Q: What does r²SCAN+rVV10 give for an unsupported 3-cation-layer (001) slab cleaved from ferroelectric o-HfO₂ (Pca21) (polarization along c, per 26 Å² cell: 2 H₂O on each side, 1 H⁺ removed from the positive side and added to the negative side) (remark: not checked against measurements; the bare film is only metastable)?
A: The H₂O uptake energy per cell with respect to the clean slab (negative values favor uptake) is -9.403 eV.

Q: What does HSE06 on r²SCAN+rVV10 geometries give for a free-standing (100) film of 6 cation layers cut from polar orthorhombic (Pca21) Hf0.5Zr0.5O2 (polar axis c, Hf and Zr in alternate planes, with 1 × (3 O replaced by 2 N) on each face per 26 Å² cell) (remark: not checked against measurements; the bare film is only metastable)?
A: The energy to replace 3 O of the bare film with 2 N, using NH₃ and producing H₂O (negative if favored) is 4.879 eV and the ionisation energy change ΔIE from the bare film (bulk band-edge reference, two-face average) is 0.22 eV.

Task: estimate the PBEsol on r²SCAN+rVV10 geometries result for an unsupported 6-cation-layer (010) slab cleaved from ferroelectric o-ZrO₂ (Pca21) (c as the polar axis, 1 O removed from each side per 27 Å² cell, 2 F added for every O removed) (remark: not checked against measurements; the bare film is only metastable).
Answer: surface reaction energy for HF on the bare film, per O swapped for 2 F with H₂O eliminated (negative if downhill) -2.322 eV